Calculated properties

Compound & System & Theory & Remark & Isotropic ⁸⁷Sr hyperfine coupling a [MHz] & Axial ⁸⁷Sr hyperfine coupling b (A∥ = a + 2b) [MHz] \\
\hline
antiferrodistortive strontium titanate & complex of a Na dopant on a Sr site and a Sc dopant on a Ti site (NaSr–ScTi), charge -1, spin 1/2, about C1 symmetry, nucleus: Sr with 12 O at 2.63 to 2.88 Å, 2.87 Å from the atom with the most spin & r²SCAN on HSE06 geometries & this charge is never the stable one; some of the distortion may be the host's own; the isotropic part lacks core polarization & 3.44 & -0.13 \\